elementary step *O2 → 2 *O on Rh(211) in the presence of 1.7 adsorbed EtCp per nm², simulation cell of 1.78 nm² in the surface plane
functional: harmonic transition-state theory on r2SCAN+rVV10//rev-vdW-DF2
remark: the same calculation in rev-vdW-DF2 missed its lab check on clean surfaces' barriers; the slab's lower magnetic state isn't used
log10 k_b (s⁻¹ per site, unit coverages) at 300 °C: -13.2

dissociation of Al(Me-amd)I2* into AlI2* and Me-amd* on Ni2Al3(10-11) with Al termination, Me-amd: N,N'-dimethylacetamidinate
functional: harmonic transition-state theory on optB88-vdW//rev-vdW-DF2
remark: the same calculation in rev-vdW-DF2 missed its lab check on barriers; only an estimate, as no saddle converged
log10 k_b (s⁻¹ per site, unit coverages) at 300 °C: 1.6
log10 of the reactive uptake coefficient per gas-surface collision at T = 300 °C: 0.0

loss of one H atom from adsorbed CF3CHO to the Ir(111) surface, leaving CF3CO* and H*, at a nitrogen precoverage of 3.9 atoms per nm², simulation cell of 1.03 nm² in the surface plane
functional: harmonic transition-state theory on RPBE//rev-vdW-DF2
log10 k_b (s⁻¹ per site, unit coverages) at 300 °C: 6.1

elementary step RuH2(PF3)4* → RuH(PF3)4* + H* at the Al/Ru-terminated (110) surface of RuAl
functional: harmonic transition-state theory on RPBE//rev-vdW-DF2
remark: an earlier saddle may be higher; further bonds break past the saddle
log10 k_b (s⁻¹ per site, unit coverages) at 300 °C: 2.4
log10 of the reactive uptake coefficient per gas-surface collision at T = 300 °C: -9.8

reaction Si3H8* → SiH3SiH2* + SiH3* on Si-terminated CoSi2(111) precovered with 2.7 Me-amd per nm², 1.49 nm² cell, Me-amd: N,N'-dimethylacetamidinate
functional: harmonic transition-state theory on rev-vdW-DF2
remark: this method missed its lab check on clean surfaces' barriers; the layer rearranges into a higher form than its reference, and a lower one may exist; the layer has a lower arrangement that the search missed; the barrier may be too high, as the path starts above the reactants' lowest state
log10 k_b (s⁻¹ per site, unit coverages) at 300 °C: -8.6

SiH3Cl* → SiH2Cl* + H* on Si-terminated Mo3Si(110) with 8.9 Si/nm² preadsorbed, simulation cell of 1.35 nm² in the surface plane
functional: harmonic transition-state theory on RPBE//rev-vdW-DF2
log10 k_b (s⁻¹ per site, unit coverages) at 300 °C: 4.4
log10 of the reactive uptake coefficient per gas-surface collision at T = 300 °C: -8.5

N2H4* decomposition to 2 NH2* on the acetylacetonate-covered Mo(110) surface (2.3 ligands/nm²), 1.75 nm² cell, acac: acetylacetonate
functional: harmonic transition-state theory on r2SCAN+rVV10//rev-vdW-DF2
remark: the same calculation in rev-vdW-DF2 missed its lab check on clean surfaces' barriers; the layer rearranges into a lower form than its reference; the layer has a lower arrangement that the search missed
log10 k_b (s⁻¹ per site, unit coverages) at 300 °C: -13.9

Si3H8(ads) → SiH3SiH2SiH2(ads) + H(ads) on iPr-amd-precovered (1.3 nm⁻²) Ni/Si-terminated NiSi(111), 1.54 nm² cell, iPr-amd: N,N'-diisopropylacetamidinate
functional: harmonic transition-state theory on r2SCAN+rVV10//rev-vdW-DF2
remark: the same calculation in rev-vdW-DF2 missed its lab check on clean surfaces' barriers; getting through the layer probably has a higher barrier
log10 k_b (s⁻¹ per site, unit coverages) at 300 °C: 1.2
log10 of the reactive uptake coefficient at 300 °C, excluding site blocking by the layer: -0.1

elementary step SiH2I2* → SiH2I* + I* on the Ir-precovered (19.1 per nm²) Si-terminated IrSi(011) surface, axes b < a < c, simulation cell of 1.57 nm² in the surface plane
functional: harmonic transition-state theory on optB88-vdW//rev-vdW-DF2
remark: the same calculation in rev-vdW-DF2 missed its lab check on clean surfaces' barriers; the surface itself rearranges; an adsorbed state may be short-lived; the saddle is mainly another motion than the bond's breaking
log10 k_b (s⁻¹ per site, unit coverages) at 300 °C: -6.2

reaction Pt(MeCp)* + O* → Pt(cyclo[C(CH2)CHCHCHCH])* + OH* on Pt(111)
functional: harmonic transition-state theory on optB88-vdW//rev-vdW-DF2
remark: the same calculation in rev-vdW-DF2 missed its lab check on barriers; an adsorbate's ring lies on the surface, and has nearly left its metal; the barrier may be too low, as DFT didn't follow the whole path
log10 k_b (s⁻¹ per site, unit coverages) at 300 °C: 5.6

the reaction SiH2Cl2* → SiH2Cl* + Cl* on Si-terminated NbSi2(10-12) precovered with 9.1 Cl per nm², 1.53 nm² cell
functional: harmonic transition-state theory on r2SCAN+rVV10//rev-vdW-DF2
remark: the same calculation in rev-vdW-DF2 missed its lab check on clean surfaces' barriers; the surface itself rearranges; the layer rearranges into a higher form than its reference, and a lower one may exist; an adsorbed state may be short-lived; the layer has a lower arrangement that the search missed; counts from the reactant's rearranged layer; the top may be too high, as its layer is in a higher form than the reactant's; the search may have missed a lower arrangement of the layer; may include a further rebuilding of the surface; only an estimate, as no saddle converged
log10 k_b (s⁻¹ per site, unit coverages) at 300 °C: -5.0

reaction Si2H6* + F* → SiH3SiH2* + HF* on Si-terminated PtSi(011) (axes b < a < c) precovered with 5.1 F per nm², simulation cell of 1.58 nm² in the surface plane
functional: harmonic transition-state theory on rev-vdW-DF2
remark: this method missed its lab check on clean surfaces' barriers; the surface itself rearranges; only an estimate, as no saddle converged
log10 k_b (s⁻¹ per site, unit coverages) at 300 °C: 2.0

the reaction HCOOH* → HCO* + OH* on Ru(0001) precovered with 1.3 hfac per nm², 1.59 nm² cell, hfac: hexafluoroacetylacetonate
functional: harmonic transition-state theory on RPBE//rev-vdW-DF2
log10 k_b (s⁻¹ per site, unit coverages) at 300 °C: 5.4

CH3CNC(CH)CH2(ads) → CH2C(CH)N(ads) + CH3C(ads) on Al/Cu-terminated θ CuAl2(101)
functional: harmonic transition-state theory on rev-vdW-DF2
remark: this method missed its lab check on barriers; the surface itself rearranges; a lower minimum than the products' lies just after the saddle
log10 k_b (s⁻¹ per site, unit coverages) at 300 °C: 0.3

SiH3Cl(a) → SiH2Cl(a) + H(a) on Si-terminated t-WSi2(112) predosed to a coverage of 12.9 O atoms/nm², simulation cell of 1.24 nm² in the surface plane
functional: harmonic transition-state theory on r2SCAN+rVV10//rev-vdW-DF2
remark: the same calculation in rev-vdW-DF2 missed its lab check on clean surfaces' barriers; the surface itself rearranges; may include a further rebuilding of the surface
log10 k_b (s⁻¹ per site, unit coverages) at 300 °C: -0.1
log10 of the reactive uptake coefficient at 300 °C, excluding site blocking by the layer: -9.6

the reaction SiH3N(C(CH3)(NCH3))(CH3)* → Me-amd* + SiH3* on Co(0001), Me-amd: N,N'-dimethylacetamidinate
functional: harmonic transition-state theory on optB88-vdW//rev-vdW-DF2
remark: the same calculation in rev-vdW-DF2 missed its lab check on barriers; it probably has a faster way to split; only an estimate, as no saddle converged; a reactant or product has no intact minimum
log10 k_b (s⁻¹ per site, unit coverages) at 300 °C: -5.3